DFT results

| Crystal | Space group | System | Method | Result |
|---|---|---|---|---|
| K$_2$TlFe$_3$O$_6$ | No. 1 | - | r2SCAN | ρ 4.32 g cm⁻³; cohesive energy 4.49 eV atom⁻¹ |
| ZrMn$_4$P$_2$ | No. 136 | - | r2SCAN | ρ 6.71 g cm⁻³; E$_{hull}$ (compound itself excluded from the hull) 39 meV per atom; cohesive energy 4.31 eV atom⁻¹; DOS(E$_F$) 0.67 per eV per atom |
| KV$_2$F$_7$ | No. 74 | - | r²SCAN+U+rVV10 | ρ 3.12 g cm⁻³; E$_{hull}$ (compound itself excluded from the hull) 23 meV per atom |
| Y$_2$ZnSb$_4$ | No. 119 | - | r2SCAN | ρ 6.51 g cm⁻³; E$_{hull}$ (compound itself excluded from the hull) 81 meV per atom; cohesive energy 3.60 eV atom⁻¹; DOS(E$_F$) 0.27 per eV per atom |
| Ca$_3$LaBi$_3$ | No. 161 | - | PBE | ρ 6.29 g cm⁻³; E$_{hull}$ (compound itself excluded from the hull) -28 meV per atom; cohesive energy 3.45 eV atom⁻¹ |
| Cu$_2$Hg(CN)$_4$ | No. 1 | - | r²SCAN+rVV10 | ρ 4.18 g cm⁻³; cohesive energy 4.88 eV atom⁻¹ |
| Ba$_4$ZnFe$_4$O$_{11}$ | No. 82 | - | r²SCAN+U | ρ 5.29 g cm⁻³ |
| LiInO$_2$ (lithium indium oxide) | No. 122 | - | PBE | ρ 4.78 g cm⁻³; E$_{hull}$ (compound itself excluded from the hull) 39 meV per atom; cohesive energy 4.20 eV atom⁻¹ |
| Li$_3$(BF$_4$)F$_2$ | No. 11 | - | PBE | ρ 2.42 g cm⁻³; E$_{hull}$ (compound itself excluded from the hull) 57 meV per atom; cohesive energy 4.71 eV atom⁻¹ |
| Cu$_5$Mn$_4$F$_{18}$ | No. 5 | - | r2SCAN | ρ 4.56 g cm⁻³; E$_{hull}$ (compound itself excluded from the hull) 16 meV per atom; cohesive energy 4.09 eV atom⁻¹ |
| CrN$_2$ (chromium dinitride) | No. 227 | spin-unpolarized | r2SCAN | ρ 2.16 g cm⁻³; cohesive energy 4.19 eV atom⁻¹; DOS(E$_F$) 0.12 per eV per atom |
| Y$_5$Pd$_2$Sb | No. 140 | - | r2SCAN | ρ 6.28 g cm⁻³; E$_{hull}$ (compound itself excluded from the hull) 1 meV per atom; cohesive energy 4.75 eV atom⁻¹; DOS(E$_F$) 0.63 per eV per atom |